First-principles data

Q: What does HSE03 give for Hf₅Zn(110) (P4/mmm) (4.4 Å film)?
A: The near-Fermi-level density of states (DOS, window half-width ≈ 0.2 eV) is 1.144 states/eV per atom.